crystal	symmetry	system	measured	functional	result
cubic Sc₃GaO₆	Ia3̄, no. 206	-	-	r2SCAN+U	calculated density 4.38 g/cc
Fe2VGa	Fm-3m	(210) surface	-	r2SCAN meta-GGA	E_surf 2.39 J/m^2
monoclinic Li₃MgNi₃OsO₈	P2, no. 3	-	-	r2SCAN+U	calculated density 6.08 g/cc
InV2O4	I41/amd	-	-	r2SCAN+U	calculated density 5.68 g/cc; energy relative to competing phases 55 meV/atom
cubic Rb₂NaScBr₆	Fm3̄m, no. 225	-	-	r2SCAN+rVV10	bulk modulus 22 GPa
Ta2Ni4Ir3Se	I-4m2	-	-	r2SCAN+rVV10	net magnetic moment μ 0.00 μB per atom
szmikite (MnSO₄·H₂O)	-	-	-	r2SCAN+U	net magnetic moment μ 0.00 μB per atom
Si3N4	I-42m	-	Si3N4 (hexagonal): cohesive energy 5.93 eV per atom (atomization energy from thermochemical data at 298 K); Si3N4 (β, P63/m): density 3200 kg/m³	r2SCAN+rVV10	calculated density 3.31 g/cc; cohesive energy E_c 5.97 eV per atom
rock-salt ThC	Fm-3m	-	bulk modulus 109 GPa	DFT (PBEsol)	bulk modulus 140 GPa
tetragonal LaYFe₂Rh₂GeSi₃	P4mm, no. 99	double counting: fixed, bands: pbesol, kelvin: 600	-	PBEsol+DMFT at 600 K with a fixed double counting, paramagnetic	DMFT spectral gap in the paramagnetic state 0.0 eV; DMFT mass renormalization 2.00; linear specific-heat coefficient γ (DMFT, per f.u.) 32.9 mJ/(mol K²); maximum single-axis long-lived local moment of the paramagnetic phase from DMFT 1.10 μB; maximum root-mean-square z component of the instantaneous local moment in DMFT 2.04 μB
trigonal CoPdTiO₆	P312, no. 149	-	-	r2SCAN+U	calculated density 5.84 g/cc
tetragonal La₄NiSb₅	P4̄m2, no. 115	-	-	r2SCAN+rVV10	net magnetic moment μ 0.00 μB per atom
Bi3Se2S2	C2/m	-	-	r2SCAN+rVV10	calculated density 6.86 g/cc; energy relative to competing phases 133 meV/atom; cohesive energy E_c 3.01 eV per atom; electronic DOS g(E_F) 0.38 per eV per atom
triclinic NaTi₂Ge₂NOF₁₈	P1, no. 1	-	-	derived from DFT (r2SCAN)	r²SCAN bandgap before the G₀W₀ correction 3.16 eV
rhombohedral AgSbSe₂	R3̄m, no. 166	-	-	r2SCAN+D4	shear modulus G 23 GPa; E 63 GPa
cubic Ba₂ZrTiO₆	Fm3̄m, no. 225	wavelength: 589	-	HSE06 with independent particles, at long wavelengths	HSE06 independent-particle refractive index in the long-wavelength limit 2.10; static-limit birefringence Δn(0) at the HSE06 independent-particle level 0.000
monoclinic Ba₂MgO₃	C2/c, no. 15	-	-	diffusion Monte Carlo on cohesion (with LDA's fixed nodes)	diffusion Monte Carlo cohesive energy 5.12 eV per atom
Ni4PdPt	Pmm2	(112) surface	-	r2SCAN meta-GGA	E_surf 1.91 J/m^2
tetragonal Ti₂PdAu₃In₂	P4̄m2, no. 115	-	-	r2SCAN meta-GGA	calculated density 12.06 g/cc; energy relative to competing phases 69 meV/atom; cohesive energy E_c 3.99 eV per atom
monoclinic FeGa₂Ti₆O₆	C2/m, no. 12	-	-	r2SCAN meta-GGA	net magnetic moment μ 0.00 μB per atom
trigonal Nb₆C	P3̄m1, no. 164	-	-	r2SCAN meta-GGA	computed band-gap energy 0.00 eV
monoclinic PtP₂S₆	C2/m, no. 12	-	-	rev-vdW-DF2	atomic volume 24.0 Å³ per atom
β-Ca2SiO4	P21/c	(100) surface	-	r2SCAN meta-GGA	E_surf 0.89 J/m^2
monoclinic In₃SbS₄	P2₁/m, no. 11	-	-	r2SCAN+rVV10	net magnetic moment μ 0.00 μB per atom